Relaxed structures from a DFT study of SiMe3Cl adsorbed on bare Ni(100)

They can include metastable forms and reference structures, such as a clean host or a free molecule. Learned potentials proposed many of the starting structures, and made any amorphous part.

A slab (C3ClH9Ni64Si, net moment 48.1 μB), relaxed in r2SCAN+rVV10 with the first 32 atoms held:
78
Lattice="9.8011 0 0 0 9.8011 0 0 0 26" pbc="T T F"
Ni 1.225 1.225 5
Ni 3.675 1.225 5
Ni 6.126 1.225 5
Ni 8.576 1.225 5
Ni 1.225 3.675 5
Ni 3.675 3.675 5
Ni 6.126 3.675 5
Ni 8.576 3.675 5
Ni 1.225 6.126 5
Ni 3.675 6.126 5
Ni 6.126 6.126 5
Ni 8.576 6.126 5
Ni 1.225 8.576 5
Ni 3.675 8.576 5
Ni 6.126 8.576 5
Ni 8.576 8.576 5
Ni 0 0 6.733
Ni 2.45 0 6.733
Ni 4.901 0 6.733
Ni 7.351 0 6.733
Ni 0 2.45 6.733
Ni 2.45 2.45 6.733
Ni 4.901 2.45 6.733
Ni 7.351 2.45 6.733
Ni 0 4.901 6.733
Ni 2.45 4.901 6.733
Ni 4.901 4.901 6.733
Ni 7.351 4.901 6.733
Ni 0 7.351 6.733
Ni 2.45 7.351 6.733
Ni 4.901 7.351 6.733
Ni 7.351 7.351 6.733
Ni 1.228 1.228 8.492
Ni 3.673 1.229 8.486
Ni 6.123 1.224 8.495
Ni 8.579 1.224 8.487
Ni 1.229 3.673 8.486
Ni 3.67 3.671 8.48
Ni 6.122 3.68 8.494
Ni 8.581 3.679 8.488
Ni 1.224 6.123 8.495
Ni 3.68 6.122 8.494
Ni 6.136 6.136 8.53
Ni 8.564 6.133 8.519
Ni 1.225 8.579 8.487
Ni 3.679 8.581 8.488
Ni 6.133 8.564 8.519
Ni 8.561 8.561 8.515
Ni 0.004 0.004 10.151
Ni 2.45 0 10.162
Ni 4.893 0.009 10.158
Ni 7.355 0.026 10.157
Ni 7.352 2.447 10.161
Ni 0 2.45 10.162
Ni 2.451 2.451 10.165
Ni 4.898 2.45 10.163
Ni 0.009 4.893 10.158
Ni 2.45 4.898 10.164
Ni 4.889 4.889 10.157
Ni 7.357 4.863 10.167
Ni 0.026 7.355 10.157
Ni 2.447 7.352 10.161
Ni 4.863 7.357 10.168
Ni 7.377 7.376 10.315
H 8.018 0.474 12.54
Cl 6.982 6.981 12.565
H 0.42 8.141 12.554
C 7.685 0.166 13.541
H 6.606 0.323 13.598
H 0.327 6.751 13.646
C 0.123 7.82 13.561
Si 8.146 8.209 13.887
H 8.17 0.83 14.262
H 0.761 8.352 14.273
C 7.581 7.639 15.563
H 7.788 6.578 15.71
H 6.51 7.801 15.695
H 8.107 8.197 16.341

A slab (C3ClH9Ni64Si, net moment 48.1 μB), relaxed in r2SCAN+rVV10 with the first 32 atoms held:
78
Lattice="9.8011 0 0 0 9.8011 0 0 0 26" pbc="T T F"
Ni 1.225 1.225 5
Ni 3.675 1.225 5
Ni 6.126 1.225 5
Ni 8.576 1.225 5
Ni 1.225 3.675 5
Ni 3.675 3.675 5
Ni 6.126 3.675 5
Ni 8.576 3.675 5
Ni 1.225 6.126 5
Ni 3.675 6.126 5
Ni 6.126 6.126 5
Ni 8.576 6.126 5
Ni 1.225 8.576 5
Ni 3.675 8.576 5
Ni 6.126 8.576 5
Ni 8.576 8.576 5
Ni 0 0 6.733
Ni 2.45 0 6.733
Ni 4.901 0 6.733
Ni 7.351 0 6.733
Ni 0 2.45 6.733
Ni 2.45 2.45 6.733
Ni 4.901 2.45 6.733
Ni 7.351 2.45 6.733
Ni 0 4.901 6.733
Ni 2.45 4.901 6.733
Ni 4.901 4.901 6.733
Ni 7.351 4.901 6.733
Ni 0 7.351 6.733
Ni 2.45 7.351 6.733
Ni 4.901 7.351 6.733
Ni 7.351 7.351 6.733
Ni 1.223 1.222 8.492
Ni 3.672 1.227 8.488
Ni 6.129 1.227 8.496
Ni 8.58 1.22 8.484
Ni 1.226 3.671 8.49
Ni 3.691 3.686 8.515
Ni 6.116 3.687 8.524
Ni 8.573 3.67 8.489
Ni 1.226 6.13 8.491
Ni 3.691 6.116 8.516
Ni 6.116 6.114 8.526
Ni 8.572 6.131 8.49
Ni 1.223 8.579 8.491
Ni 3.672 8.574 8.488
Ni 6.129 8.573 8.496
Ni 8.58 8.581 8.483
Ni 2.424 4.901 10.146
Ni 0 0 10.166
Ni 2.451 -0.001 10.163
Ni 4.898 0.001 10.166
Ni 7.354 0 10.164
Ni 2.446 2.447 10.157
Ni 4.898 2.421 10.161
Ni 7.36 2.442 10.158
Ni 9.8 2.45 10.162
Ni 0.004 4.9 10.161
Ni 7.388 4.9 10.161
Ni 2.445 7.355 10.156
Ni 4.897 7.381 10.164
Ni 7.361 7.36 10.158
Ni 9.8 7.351 10.162
Ni 4.871 4.897 10.323
H 2.243 3.248 12.517
H 2.113 6.287 12.541
Cl 5.275 4.927 12.598
H 3.385 2.372 13.549
C 2.7 3.221 13.516
C 2.536 6.319 13.553
H 3.122 7.236 13.643
Si 3.562 4.816 13.887
H 1.896 3.049 14.238
H 1.7 6.37 14.256
C 4.337 4.834 15.576
H 5 3.979 15.715
H 4.913 5.746 15.736
H 3.558 4.787 16.341

A slab (C3ClH9Ni64Si, net moment 48.1 μB), relaxed in r2SCAN+rVV10 with the first 32 atoms held:
78
Lattice="9.8011 0 0 0 9.8011 0 0 0 26" pbc="T T F"
Ni 1.225 1.225 5
Ni 3.675 1.225 5
Ni 6.126 1.225 5
Ni 8.576 1.225 5
Ni 1.225 3.675 5
Ni 3.675 3.675 5
Ni 6.126 3.675 5
Ni 8.576 3.675 5
Ni 1.225 6.126 5
Ni 3.675 6.126 5
Ni 6.126 6.126 5
Ni 8.576 6.126 5
Ni 1.225 8.576 5
Ni 3.675 8.576 5
Ni 6.126 8.576 5
Ni 8.576 8.576 5
Ni 0 0 6.733
Ni 2.45 0 6.733
Ni 4.901 0 6.733
Ni 7.351 0 6.733
Ni 0 2.45 6.733
Ni 2.45 2.45 6.733
Ni 4.901 2.45 6.733
Ni 7.351 2.45 6.733
Ni 0 4.901 6.733
Ni 2.45 4.901 6.733
Ni 4.901 4.901 6.733
Ni 7.351 4.901 6.733
Ni 0 7.351 6.733
Ni 2.45 7.351 6.733
Ni 4.901 7.351 6.733
Ni 7.351 7.351 6.733
Ni 1.224 1.223 8.491
Ni 3.672 1.227 8.488
Ni 6.129 1.227 8.496
Ni 8.58 1.221 8.484
Ni 1.226 3.671 8.489
Ni 3.692 3.687 8.515
Ni 6.117 3.688 8.523
Ni 8.572 3.67 8.488
Ni 1.225 6.13 8.492
Ni 3.689 6.117 8.518
Ni 6.114 6.115 8.53
Ni 8.571 6.13 8.493
Ni 1.222 8.58 8.487
Ni 3.672 8.574 8.488
Ni 6.129 8.572 8.496
Ni 8.579 8.581 8.481
Ni 2.423 4.899 10.148
Ni 0 -0.001 10.165
Ni 2.45 0 10.163
Ni 4.898 0.003 10.165
Ni 7.354 -0.001 10.164
Ni 2.446 2.448 10.157
Ni 4.9 2.422 10.159
Ni 7.36 2.441 10.159
Ni -0.001 2.45 10.163
Ni 0.003 4.899 10.16
Ni 7.387 4.896 10.163
Ni 2.443 7.359 10.155
Ni 4.895 7.386 10.167
Ni 7.361 7.361 10.158
Ni 9.8 7.354 10.162
Ni 4.87 4.885 10.321
H 2.509 2.95 12.539
H 1.909 5.923 12.535
Cl 5.254 5.095 12.592
H 3.804 2.271 13.538
C 2.989 2.998 13.527
C 2.325 6.025 13.546
H 2.751 7.027 13.63
Si 3.584 4.714 13.885
H 2.243 2.696 14.267
H 1.493 5.94 14.252
C 4.35 4.872 15.57
H 5.143 4.137 15.716
H 4.773 5.867 15.717
H 3.591 4.71 16.34

A slab (C3ClH9Ni64Si, net moment 48.2 μB), relaxed in r2SCAN+rVV10 with the first 32 atoms held:
78
Lattice="9.8011 0 0 0 9.8011 0 0 0 26" pbc="T T F"
Ni 1.225 1.225 5
Ni 3.675 1.225 5
Ni 6.126 1.225 5
Ni 8.576 1.225 5
Ni 1.225 3.675 5
Ni 3.675 3.675 5
Ni 6.126 3.675 5
Ni 8.576 3.675 5
Ni 1.225 6.126 5
Ni 3.675 6.126 5
Ni 6.126 6.126 5
Ni 8.576 6.126 5
Ni 1.225 8.576 5
Ni 3.675 8.576 5
Ni 6.126 8.576 5
Ni 8.576 8.576 5
Ni 0 0 6.733
Ni 2.45 0 6.733
Ni 4.901 0 6.733
Ni 7.351 0 6.733
Ni 0 2.45 6.733
Ni 2.45 2.45 6.733
Ni 4.901 2.45 6.733
Ni 7.351 2.45 6.733
Ni 0 4.901 6.733
Ni 2.45 4.901 6.733
Ni 4.901 4.901 6.733
Ni 7.351 4.901 6.733
Ni 0 7.351 6.733
Ni 2.45 7.351 6.733
Ni 4.901 7.351 6.733
Ni 7.351 7.351 6.733
Ni 1.224 1.219 8.489
Ni 3.681 1.234 8.479
Ni 6.13 1.229 8.487
Ni 8.573 1.228 8.493
Ni 1.212 3.655 8.501
Ni 3.685 3.693 8.503
Ni 6.123 3.678 8.525
Ni 8.572 3.671 8.486
Ni 1.234 6.129 8.48
Ni 3.688 6.113 8.517
Ni 6.108 6.117 8.504
Ni 8.567 6.12 8.48
Ni 1.209 8.592 8.5
Ni 3.672 8.567 8.48
Ni 6.146 8.59 8.502
Ni 8.582 8.577 8.489
Ni 2.478 0.009 10.148
Ni 4.89 0.005 10.145
Ni 2.458 2.447 10.143
Ni 2.406 4.891 10.145
Ni 9.796 4.912 10.144
Ni 7.354 7.343 10.144
Ni 9.792 7.323 10.149
Ni 2.441 7.361 10.146
Ni 4.91 7.394 10.145
Ni 4.898 2.442 10.187
Ni 0.028 2.487 10.221
Ni 7.359 4.904 10.188
Ni 0.051 9.75 10.225
Ni 7.315 9.774 10.221
Ni 7.292 2.51 10.258
Ni 4.918 4.884 10.359
Cl 8.642 1.161 11.788
H 4.095 5.702 11.794
Si 6.053 3.748 12.106
C 4.7 5.093 12.529
H 4.459 1.875 12.728
H 7.918 5.35 12.731
H 6.128 1.423 13.09
C 5.42 2.251 13.094
H 8.377 3.683 13.092
C 7.546 4.387 13.095
H 3.932 4.584 13.115
H 5.202 5.858 13.123
H 5.277 2.585 14.129
H 7.211 4.528 14.13

A slab (C3ClH9Ni64Si, net moment 48.1 μB), relaxed in r2SCAN+rVV10 with the first 32 atoms held:
78
Lattice="9.8011 0 0 0 9.8011 0 0 0 26" pbc="T T F"
Ni 1.225 1.225 5
Ni 3.675 1.225 5
Ni 6.126 1.225 5
Ni 8.576 1.225 5
Ni 1.225 3.675 5
Ni 3.675 3.675 5
Ni 6.126 3.675 5
Ni 8.576 3.675 5
Ni 1.225 6.126 5
Ni 3.675 6.126 5
Ni 6.126 6.126 5
Ni 8.576 6.126 5
Ni 1.225 8.576 5
Ni 3.675 8.576 5
Ni 6.126 8.576 5
Ni 8.576 8.576 5
Ni 0 0 6.733
Ni 2.45 0 6.733
Ni 4.901 0 6.733
Ni 7.351 0 6.733
Ni 0 2.45 6.733
Ni 2.45 2.45 6.733
Ni 4.901 2.45 6.733
Ni 7.351 2.45 6.733
Ni 0 4.901 6.733
Ni 2.45 4.901 6.733
Ni 4.901 4.901 6.733
Ni 7.351 4.901 6.733
Ni 0 7.351 6.733
Ni 2.45 7.351 6.733
Ni 4.901 7.351 6.733
Ni 7.351 7.351 6.733
Ni 1.246 1.236 8.495
Ni 3.668 1.219 8.486
Ni 6.097 1.242 8.489
Ni 8.586 1.225 8.471
Ni 1.22 3.668 8.485
Ni 3.673 3.672 8.487
Ni 6.13 3.688 8.498
Ni 8.556 3.699 8.498
Ni 1.238 6.108 8.501
Ni 3.678 6.121 8.479
Ni 6.14 6.115 8.535
Ni 8.554 6.133 8.528
Ni 1.222 8.577 8.481
Ni 3.685 8.568 8.478
Ni 6.147 8.568 8.493
Ni 8.571 8.569 8.506
Ni 0.009 0.011 10.142
Ni 7.343 0.053 10.132
Ni 7.361 2.439 10.128
Ni 9.778 2.456 10.138
Ni 0.007 4.902 10.143
Ni 0.047 7.344 10.143
Ni 2.461 9.77 10.149
Ni 4.9 9.782 10.142
Ni 2.399 2.396 10.222
Ni 4.933 2.413 10.209
Ni 2.418 4.932 10.22
Ni 4.915 4.953 10.226
Ni 4.909 7.343 10.178
Ni 2.47 7.358 10.15
Ni 7.358 7.407 10.339
Ni 7.342 4.89 10.357
Cl 3.62 3.584 11.79
H 8.16 8.217 11.83
H 7.715 4.031 11.936
Si 6.181 6.292 12.015
C 7.455 7.682 12.526
C 7.059 4.671 12.598
H 6.307 3.978 12.975
H 6.883 8.48 12.999
H 8.136 7.215 13.242
H 4.381 7.572 13.152
H 4.043 5.842 13.268
C 4.834 6.589 13.308
H 7.746 4.957 13.4
H 5.29 6.571 14.303

A slab (C3ClH9Ni64Si, net moment 40.7 μB), relaxed in rev-vdW-DF2 with the first 32 atoms held:
78
Lattice="9.8913 0 0 0 9.8913 0 0 0 26.2392" pbc="T T F"
Ni 1.236 1.236 5.046
Ni 3.709 1.236 5.046
Ni 6.182 1.236 5.046
Ni 8.655 1.236 5.046
Ni 1.236 3.709 5.046
Ni 3.709 3.709 5.046
Ni 6.182 3.709 5.046
Ni 8.655 3.709 5.046
Ni 1.236 6.182 5.046
Ni 3.709 6.182 5.046
Ni 6.182 6.182 5.046
Ni 8.655 6.182 5.046
Ni 1.236 8.655 5.046
Ni 3.709 8.655 5.046
Ni 6.182 8.655 5.046
Ni 8.655 8.655 5.046
Ni 0 0 6.795
Ni 2.473 0 6.795
Ni 4.946 0 6.795
Ni 7.419 0 6.795
Ni 0 2.473 6.795
Ni 2.473 2.473 6.795
Ni 4.946 2.473 6.795
Ni 7.419 2.473 6.795
Ni 0 4.946 6.795
Ni 2.473 4.946 6.795
Ni 4.946 4.946 6.795
Ni 7.419 4.946 6.795
Ni 0 7.419 6.795
Ni 2.473 7.419 6.795
Ni 4.946 7.419 6.795
Ni 7.419 7.419 6.795
Ni 1.239 1.239 8.565
Ni 3.708 1.238 8.565
Ni 6.179 1.234 8.56
Ni 8.658 1.235 8.558
Ni 1.238 3.708 8.565
Ni 3.707 3.707 8.564
Ni 6.179 3.712 8.56
Ni 8.658 3.712 8.56
Ni 1.234 6.179 8.56
Ni 3.712 6.179 8.561
Ni 6.192 6.192 8.582
Ni 8.643 6.192 8.581
Ni 6.192 8.643 8.582
Ni 8.642 8.642 8.58
Ni 1.235 8.658 8.558
Ni 3.712 8.658 8.561
Ni 0.002 0.002 10.249
Ni 7.42 0.026 10.249
Ni 0.026 7.42 10.249
Ni 4.944 0.003 10.256
Ni 2.473 2.473 10.262
Ni 4.949 2.472 10.259
Ni 7.419 2.472 10.251
Ni 9.889 2.472 10.258
Ni 0.004 4.944 10.257
Ni 2.472 4.949 10.259
Ni 4.941 4.941 10.255
Ni 7.42 4.918 10.252
Ni 2.472 7.419 10.251
Ni 4.918 7.42 10.253
Ni 2.472 9.889 10.258
Ni 7.429 7.43 10.391
H 8.07 0.501 12.688
Cl 7.114 7.104 12.71
H 0.452 8.236 12.691
C 7.798 0.206 13.718
C 0.173 7.956 13.723
H 6.718 0.369 13.844
H 0.396 6.888 13.857
Si 8.273 8.331 14.054
H 8.336 0.88 14.406
H 0.813 8.536 14.408
C 7.712 7.741 15.736
H 7.929 6.672 15.875
H 6.632 7.895 15.872
H 8.239 8.302 16.523

A slab (C3ClH9Ni64Si, net moment 40.5 μB), relaxed in vdW-DF2 with the first 32 atoms held:
78
Lattice="10.2343 0 0 0 10.2343 0 0 0 27.1492" pbc="T T F"
Ni 1.279 1.279 5.221
Ni 3.837 1.279 5.221
Ni 6.397 1.279 5.221
Ni 8.955 1.279 5.221
Ni 1.279 3.837 5.221
Ni 3.837 3.837 5.221
Ni 6.397 3.837 5.221
Ni 8.955 3.837 5.221
Ni 1.279 6.397 5.221
Ni 3.837 6.397 5.221
Ni 6.397 6.397 5.221
Ni 8.955 6.397 5.221
Ni 1.279 8.955 5.221
Ni 3.837 8.955 5.221
Ni 6.397 8.955 5.221
Ni 8.955 8.955 5.221
Ni 0 0 7.031
Ni 2.558 0 7.031
Ni 5.118 0 7.031
Ni 7.676 0 7.031
Ni 0 2.558 7.031
Ni 2.558 2.558 7.031
Ni 5.118 2.558 7.031
Ni 7.676 2.558 7.031
Ni 0 5.118 7.031
Ni 2.558 5.118 7.031
Ni 5.118 5.118 7.031
Ni 7.676 5.118 7.031
Ni 0 7.676 7.031
Ni 2.558 7.676 7.031
Ni 5.118 7.676 7.031
Ni 7.676 7.676 7.031
Ni 1.282 1.282 8.863
Ni 3.837 1.281 8.864
Ni 6.393 1.278 8.858
Ni 8.958 1.279 8.856
Ni 1.281 3.837 8.864
Ni 3.836 3.836 8.863
Ni 6.394 3.84 8.859
Ni 8.959 3.84 8.859
Ni 1.278 6.393 8.858
Ni 3.84 6.394 8.859
Ni 6.406 6.406 8.881
Ni 8.943 6.406 8.879
Ni 6.406 8.943 8.879
Ni 8.943 8.943 8.877
Ni 1.279 8.958 8.856
Ni 3.84 8.959 8.859
Ni 0.002 0.001 10.599
Ni 5.117 0.003 10.608
Ni 7.679 0.024 10.596
Ni 2.558 2.558 10.613
Ni 5.12 2.558 10.61
Ni 7.676 2.557 10.602
Ni 10.232 2.558 10.609
Ni 0.003 5.117 10.608
Ni 2.558 5.12 10.61
Ni 5.114 5.114 10.606
Ni 7.677 5.089 10.601
Ni 0.024 7.678 10.597
Ni 2.557 7.676 10.603
Ni 5.089 7.677 10.602
Ni 2.558 10.232 10.609
Ni 7.685 7.685 10.722
H 8.325 0.45 13.316
H 0.399 8.527 13.323
Cl 7.391 7.377 13.386
C 8.083 0.175 14.347
C 0.135 8.266 14.353
H 7.013 0.339 14.497
H 0.366 7.209 14.502
Si 8.562 8.63 14.707
H 8.631 0.852 15.01
H 0.773 8.854 15.02
C 8.055 8.095 16.439
H 8.278 7.039 16.608
H 6.986 8.248 16.603
H 8.601 8.68 17.185

A slab (C3ClH9Ni64Si, net moment 39.8 μB), relaxed in rev-vdW-DF2 with the first 32 atoms held:
78
Lattice="9.8913 0 0 0 9.8913 0 0 0 26.2392" pbc="T T F"
Ni 1.236 1.236 5.046
Ni 3.709 1.236 5.046
Ni 6.182 1.236 5.046
Ni 8.655 1.236 5.046
Ni 1.236 3.709 5.046
Ni 3.709 3.709 5.046
Ni 6.182 3.709 5.046
Ni 8.655 3.709 5.046
Ni 1.236 6.182 5.046
Ni 3.709 6.182 5.046
Ni 6.182 6.182 5.046
Ni 8.655 6.182 5.046
Ni 1.236 8.655 5.046
Ni 3.709 8.655 5.046
Ni 6.182 8.655 5.046
Ni 8.655 8.655 5.046
Ni 0 0 6.795
Ni 2.473 0 6.795
Ni 4.946 0 6.795
Ni 7.419 0 6.795
Ni 0 2.473 6.795
Ni 2.473 2.473 6.795
Ni 4.946 2.473 6.795
Ni 7.419 2.473 6.795
Ni 0 4.946 6.795
Ni 2.473 4.946 6.795
Ni 4.946 4.946 6.795
Ni 7.419 4.946 6.795
Ni 0 7.419 6.795
Ni 2.473 7.419 6.795
Ni 4.946 7.419 6.795
Ni 7.419 7.419 6.795
Ni 8.661 1.238 8.54
Ni 3.708 3.707 8.545
Ni 3.719 8.65 8.548
Ni 1.249 1.244 8.566
Ni 3.704 1.234 8.558
Ni 6.16 1.251 8.558
Ni 1.234 3.704 8.556
Ni 6.18 3.725 8.57
Ni 8.638 3.734 8.562
Ni 1.247 6.167 8.566
Ni 3.716 6.175 8.553
Ni 6.202 6.175 8.597
Ni 8.635 6.187 8.594
Ni 6.197 8.645 8.565
Ni 8.65 8.643 8.57
Ni 1.237 8.655 8.55
Ni 0.005 0.006 10.242
Ni 7.415 0.05 10.222
Ni 7.431 2.458 10.22
Ni 9.864 2.477 10.24
Ni 0 4.943 10.242
Ni 0.044 7.415 10.239
Ni 2.491 7.426 10.241
Ni 2.479 9.859 10.245
Ni 4.945 9.867 10.242
Ni 2.422 2.422 10.297
Ni 4.973 2.439 10.292
Ni 2.439 4.971 10.296
Ni 4.952 4.994 10.316
Ni 4.953 7.414 10.269
Ni 7.42 4.933 10.416
Ni 7.434 7.472 10.418
Cl 3.656 3.619 11.821
H 8.241 8.245 11.97
H 7.75 4.093 12.056
Si 6.203 6.353 12.104
C 7.48 7.743 12.64
C 7.073 4.729 12.709
H 6.308 4.029 13.073
H 6.9 8.566 13.08
H 4.382 7.642 13.245
H 4.046 5.896 13.348
C 4.84 6.653 13.398
H 8.111 7.261 13.402
H 7.742 5.025 13.534
H 5.297 6.627 14.402

A slab (C3ClH9Ni64Si, net moment 40 μB), relaxed in vdW-DF2 with the first 32 atoms held:
78
Lattice="10.2343 0 0 0 10.2343 0 0 0 27.1492" pbc="T T F"
Ni 1.279 1.279 5.221
Ni 3.837 1.279 5.221
Ni 6.397 1.279 5.221
Ni 8.955 1.279 5.221
Ni 1.279 3.837 5.221
Ni 3.837 3.837 5.221
Ni 6.397 3.837 5.221
Ni 8.955 3.837 5.221
Ni 1.279 6.397 5.221
Ni 3.837 6.397 5.221
Ni 6.397 6.397 5.221
Ni 8.955 6.397 5.221
Ni 1.279 8.955 5.221
Ni 3.837 8.955 5.221
Ni 6.397 8.955 5.221
Ni 8.955 8.955 5.221
Ni 0 0 7.031
Ni 2.558 0 7.031
Ni 5.118 0 7.031
Ni 7.676 0 7.031
Ni 0 2.558 7.031
Ni 2.558 2.558 7.031
Ni 5.118 2.558 7.031
Ni 7.676 2.558 7.031
Ni 0 5.118 7.031
Ni 2.558 5.118 7.031
Ni 5.118 5.118 7.031
Ni 7.676 5.118 7.031
Ni 0 7.676 7.031
Ni 2.558 7.676 7.031
Ni 5.118 7.676 7.031
Ni 7.676 7.676 7.031
Ni 8.953 3.839 8.844
Ni 3.839 8.953 8.844
Ni 1.296 1.296 8.878
Ni 3.837 1.286 8.86
Ni 6.383 1.294 8.878
Ni 8.954 1.271 8.853
Ni 1.286 3.837 8.861
Ni 3.837 3.837 8.854
Ni 6.393 3.84 8.862
Ni 1.293 6.383 8.879
Ni 3.839 6.393 8.861
Ni 6.388 6.388 8.882
Ni 8.948 6.409 8.859
Ni 6.409 8.948 8.86
Ni 8.948 8.947 8.869
Ni 1.271 8.953 8.855
Ni 0.006 0.01 10.597
Ni 7.699 2.558 10.599
Ni 10.211 2.563 10.599
Ni 7.699 5.123 10.593
Ni 10.218 5.109 10.591
Ni 5.159 5.162 10.649
Ni 2.561 7.699 10.599
Ni 5.122 7.693 10.595
Ni 10.225 7.668 10.604
Ni 2.562 10.211 10.598
Ni 5.109 10.22 10.587
Ni 7.674 10.225 10.602
Ni 2.509 2.509 10.665
Ni 5.17 2.51 10.664
Ni 2.509 5.17 10.664
Ni 7.67 7.676 10.758
Cl 3.861 3.852 12.322
Si 7.656 7.676 13.11
H 8.503 5.321 13.523
H 5.191 8.106 13.508
H 10.129 8.059 13.509
H 6.094 9.627 13.521
H 9.254 9.596 13.525
H 6.732 5.357 13.554
C 7.634 5.908 13.832
C 9.201 8.545 13.821
C 6.128 8.576 13.819
H 7.655 5.987 14.926
H 6.178 8.533 14.914
H 9.15 8.502 14.916
